Computed values

r2SCAN+U run on MgMnV(PO4)2F2 (P-1) finished: magnetic moment = 0.0 μB per atom